Computed values

Q: What does GGA-PBE give for Bi₆Sb₂AsPO₈Cl₂ (P1)?
A: The calculated electronic band gap is 1.00 eV.

Q: What does GGA-PBEsol give for Zn₄Te₂SSe (Amm2)?
A: The longitudinal sound speed in the polycrystalline material is 4.204 km/s, the polycrystalline shear wave velocity is 2.236 km/s and the θ_D^el is 257.1 K.

Task: estimate the GGA-PBEsol result for Si on the Sb site (Si_Sb) (site 2 of 5) in ordered In₀.₂Al₀.₈Sb (Cm) (1/15 substitution) (remark: doubtful).
Answer: substitution energy 0.98 eV

As measured, Cs2O (R-3m) has an electron affinity of 0.6 eV.
Task: estimate the TPSS result for the (11-20) surface of anti-CdCl2-type Cs2O (R-3m) (14.4 Å film).
Answer: electron affinity 1.07 eV

Q: What does RPBE give for Pt₃SiGe (Cmcm) (remark: doubtful: it includes the strain energy of another functional's geometry)?
A: The formation energy is -0.51 eV per atom.

Task: estimate the WC result for a neutral Al antisite on the Sb site (Al_Sb) (site 1 of 4) in Al₃AsSb₂ (P3m1) (48-atom supercell, elemental reference states) (remark: doubtful: it includes the strain energy of another functional's geometry).
Answer: defect formation energy 2.09 eV

Q: What does HSE give for a Bi₄Te₂Se(112̄0) slab (R3̄m) (thickness t = 11.0 Å)?
A: The calculated electronic band gap is 0.00 eV.

Task: estimate the DFT-LDA result for ordered GaTe₀.₅Se₀.₅ (P3m1).
Answer: formation energy -0.39 eV per atom

Task: estimate the r2SCAN+rVV10 result for an ordered Mg₀.₅Zn₀.₅O(010) slab (Pmc2₁) (thickness t = 11.2 Å).
Answer: surface formation energy 1.57 J m-2

Task: estimate the DFT-LDA result for Zn on the Al site (Zn_Al) (site 2 of 2) in Ga₂AlN₂P (Cm) (dopant: Zn, 25%).
Answer: calculated HOMO-LUMO energy gap ΔE_HL 0.000 eV

Q: What does GGA-PBE give for an In₂BiTe₃(101̄0) slab (P3̄m1) (thickness t = 7.7 Å) (remark: doubtful: it includes the strain energy of another functional's geometry)?
A: The surface formation energy is 0.28 J m-2.

Q: What does GGA-PBE give for a neutral Ga monovacancy (V_Ga) in CuAu-ordered Ga₀.₅Al₀.₅N (32-site supercell)?
A: The mean outward relaxation of the nearest neighbours around the defect is 0.178 Å and the maximum host-atom displacement is 0.178 Å.

Q: What does GGA-PBE give for a CoCuAs₄(110) slab (P1̄) (thickness t = 11.6 Å)?
A: The vacuum work function is 4.77 eV.

Task: estimate the PW91 result for ordered BeTe₀.₇₅Se₀.₂₅ (P4̄3m).
Answer: calculated electronic band gap 1.93 eV

Q: What does rSCAN give for the neutral Na self-interstitial (Naᵢ) in NaS (P31m) (36-site supercell)?
A: The maximum site-projected spin moment is 0.051 μ_B.

Task: estimate the GGA-PBE result for W₂Mo (Cmmm).
Answer: D(E) averaged from about 0.2 eV below to about 0.2 eV above E_F 0.524 states/eV per atom